First-principles data

With r2SCAN on r2SCAN+rVV10 geometries, we obtain for a surface Si atom (bonded to 3 Si; 2.7 Å below the adsorbate-free surface's top heavy atom; one of 2 alike) beside intact adsorbed CH2 on Si(100)-(2×1), with one H on each dimer atom (coverage 0.85 per nm²) (remark: at best metastable, as a reacted form is lower; a bond of the surface opens; less sure, as electrons probably drifted into a level that the hole pulls down) a Bader atomic charge q(Si) in the core-hole final state, hole charge counted of -1.36 e and a Si local magnetic moment (spin part, with core hole) of 0.02 μB.

Calculations on a Si atom (in ClHSi; bonded to H and Cl, and to 2 O of the surface) of the adsorbed product of the step O-H* + O-SiHCl2* → (O)2SiHCl* + HCl (earlier: SiHCl3 binds at O-H and loses Cl as HCl) on amorphous SiO2 with 4.1 OH per nm² (coverage 0.69 per nm²) with r2SCAN on r2SCAN+rVV10 geometries (remark: one small patch, and a learned potential made the glass; the surface is metastable, as it has a lower form; the product may have lower forms) yield a Q_Bader of Si (ground state) of 3.03 e, a Bader atomic charge q(Si) in the core-hole final state, hole charge counted of 2.79 e and a Bader electron gain ΔN of the adsorbate in response to core ionization (overestimates the transferred charge) of 0.41.

Calculations on F_C in 4H-SiC (P63mc, #186) (4H, q = +1, C site (4 × Si at 1.89 Å)) with DFT-r2SCAN yield a q_Bader(Si) averaged over 2 atoms 1.8 Å from the defect center of 2.79 e, a q_Bader(Si) averaged over 2 atoms 2.6 Å from the defect center of 2.05 e, a q_Bader(C) averaged over 4 atoms 2.6 Å from the defect center of -2.75 e, a q_Bader(Si) averaged over 2 atoms 2.9 Å from the defect center of 2.74 e, a q_Bader(C) averaged over 3 atoms 3.1 Å from the defect center of -2.69 e and a QTAIM charge of a single C atom 3.2 Å away from the defect centre of -2.71 e.

Calculations on a surface Si atom (bonded to 4 N; 3.6 Å below the adsorbate-free surface's top heavy atom) beside intact adsorbed Ti(NMe2)4 on amorphous Si3N4 with 4.3 NH2 and 4.3 NH per nm² (coverage 0.86 per nm²) with r2SCAN on r2SCAN+rVV10 geometries (remark: one small patch, and a learned potential made the glass; the surface is metastable, as it has a lower form; partly dissociated, with a bond stretched by over 18%; a bond of the surface opens) yield a Q_Bader of Si (ground state) of 3.06 e and a Bader atomic charge q(Si) in the core-hole final state, hole charge counted of 2.98 e.

Calculations on a surface Si atom (bonded to H, 4 Ni and Si; 0.2 Å above the adsorbate-free surface's top heavy atom) beside adsorbed atomic H on clean NiSi(010) (Pnma setting, b the shortest axis) (coverage = 0.89/nm2) with r2SCAN on r2SCAN+rVV10 geometries (remark: the thin slab distorts; the surface is metastable, as it has a lower form) yield a Q_Bader of Si (ground state) of 0.86 e and a Bader atomic charge q(Si) in the core-hole final state, hole charge counted of -0.07 e.